DFT-r2SCAN gives Ba₂ZnTeO₆ (Fm3̄m) a high-frequency dielectric constant of 4.28, a min. optical phonon freq. (Γ point) of 125 cm⁻¹, a frequency of the highest optical mode at the Γ point (LO–TO splitting included) of 697 cm⁻¹ and a mean polar phonon frequency of 178 cm⁻¹. DFT-HSE06 gives rubidium germanium chloride (P2₁/m) a high-frequency dielectric constant of 2.67, a min. optical phonon freq. (Γ point) of 20 cm⁻¹ and a frequency of the highest optical mode at the Γ point (LO–TO splitting included) of 334 cm⁻¹. DFT-r2SCAN gives tungsten trioxide (P31m) a high-frequency dielectric constant of 4.74, a lowest optic-mode frequency ω_opt,min of 77 cm⁻¹, a refractive index for light polarised along the slowest principal axis of 2.23 and a largest principal component of the Born dynamical charge on tungsten of 11.20 e. Experimentally, WO3 (P21/c) has an electronic permittivity of 5 (300 K). DFT-HSE06 gives LuTiNbO₆ (Imm2) a high-frequency dielectric constant of 6.24, a min. optical phonon freq. (Γ point) of -242 cm⁻¹ and a frequency of the highest optical mode at the Γ point (LO–TO splitting included) of 729 cm⁻¹. DFT-HSE06 gives ThAg₂As₂ (R3̄m) a high-frequency dielectric constant of 16.05, a min. optical phonon freq. (Γ point) of 72 cm⁻¹ and a frequency of the highest optical mode at the Γ point (LO–TO splitting included) of 209 cm⁻¹. DFT-HSE06 gives Na₂TiO₃ (P1̄) a high-frequency dielectric constant of 3.62, a min. optical phonon freq. (Γ point) of 81 cm⁻¹, a frequency of the highest optical mode at the Γ point (LO–TO splitting included) of 718 cm⁻¹, a static birefringence Δn(0) of 3.02 and a lowest IR-active phonon frequency of 119 cm⁻¹. DFT-r2SCAN gives silver bismuth sulfide (R3̄m) a high-frequency dielectric constant of 14.64, a lowest optic-mode frequency ω_opt,min of 61 cm⁻¹, a frequency of the highest optical mode at the Γ point (LO–TO splitting included) of 253 cm⁻¹ and a vibrational frequency of Ag with all other atoms fixed of 62 cm⁻¹. DFT-r2SCAN predicts that RbAuS₂ (P4/mbm) has a high-frequency dielectric constant of 5.85.